| Formula | Case | Method | Remark | Result |
|---|---|---|---|---|
| single Pd atom on free-standing monolayer 1H-TaS₂ with one S of the top layer substituted by O | - | RPBE on rev-vdW-DF2 geometries | the same calculation in r2SCAN+rVV10 missed its lab check | depth of the deepest binding site below the free-atom energy (positive if bound) 2.34 eV; energy at the penetration transition state, referenced to the free atom 0.61 eV; energy change from an adatom on the pristine sheet to the most stable site -0.04 eV; energy change from an adatom on the pristine sheet to the transition state for crossing the sheet 2.91 eV |
| α-cristobalite SiO₂ cut along the (101) plane and hydroxylated to 4.9 Q³ Si–OH groups per nm² | etch step (*O)GeF3 + HF(g) → *OH + GeF4(g) (HF breaking the last Ge-O back bond; once the site has reacted with 2 HF; Ge in place of the reacting Si atom; the site also has a dative bond to *OH), 1.63 nm² cell | r²SCAN+rVV10 | the reference surface relaxed to a lower form; the saddle covers only part of the step | Ge-F distance at the transition state (a bond that the reaction forms) 1.97 Å; O-H distance at the transition state (a bond that the reaction forms) 1.36 Å; scissile F–H bond length in the transition structure 1.09 angstrom; Ge-O distance at the transition state (a bond that the reaction breaks, shorter of two) 1.89 Å; Ge-O distance at the transition state (a bond that the reaction breaks, longer of two) 4.00 Å; transition-state imaginary frequency ν‡ (lower limit) 598 cm^-1 |
| neutral Cr atom interacting with a neutral Pt atom in vacuum | lowest electronic state found, head-on collision, by centre-of-mass energy | scalar-relativistic LDA | not checked against measurements | minimum interatomic separation R_min in a collision at 300 eV 0.855 angstrom; minimum interatomic separation R_min in a collision at 1000 eV 0.642 angstrom; minimum interatomic separation R_min in a collision at 3000 eV 0.4626 angstrom |
| clean RuAl(110) | F atom (bonded to Ti, and to Ru of the surface) of intact adsorbed TiF4, coverage 1.00 per nm² | RPBE ΔSCF on r²SCAN+rVV10 geometries | its lab check passed, but had no case like this | F 1s core-electron binding energy (CEBE) from E_F on a scale anchored to one measured line 683.93 eV |
| H_i defect in amorphous In-Sn oxide, cation ratio In:Sn = 9:1 | charge +1, as a hydroxyl whose O is bonded to In at 2.17 Å, In at 2.21 Å, In at 2.64 Å, with the next O 2.28 Å from H | DFT-r2SCAN | a learned potential made the glass; this method's wavenumbers just missed their lab check | harmonic O-H stretching frequency 3600 cm^-1; R_O-H 0.974 angstrom; q_Bader(H) 0.60 e |
| bare Mo(110) surface | triethylaluminium adsorbed on a full inhibitor layer of butanethiol (bound by BuSH → C4H9S* + ½ H2; 5.9 per nm²), less one molecule per cell,, 1.54 nm² cell | transition-state theory on rev-vdW-DF2//r²SCAN+rVV10 | not checked against measurements; with estimated vibrations | 150 °C rate constant for desorption as the intact molecule, as log10(k/s⁻¹) 12.5 |
| bare W(110) surface | reaction IMe → C5H7N2* + H* (by C-H scission; IMe = 1,3-dimethylimidazol-2-ylidene), 1.13 nm² cell | RPBE//r²SCAN+rVV10 | not checked against measurements | reaction energy from the separated reactants to the adsorbed products, with the surface annealed -1.95 eV |
| loss of O⁻ from gaseous As(O)H⁻ to give AsH | - | ωB97M-V//ωB97X-D3(BJ) | not checked against measurements | fragmentation energy at 0 K 4.40 eV |